First-principles data

| formula | case | functional | remark | interlayer relaxation between cation layers 1 and 2 relative to the bulk (numbered from the surface, averaged over both faces) [%] | interlayer relaxation between cation layers 2 and 3 relative to the bulk (numbered from the surface, averaged over both faces) [%] |
|---|---|---|---|---|---|
| a free-standing (-111) film of 5 cation layers cut from monoclinic (P21/c) ZrO2 | with 1 × (3 O replaced by 2 N) on each face per 44 Å² cell | r2SCAN+rVV10 | not checked against measurements | -2.1 | 0.6 |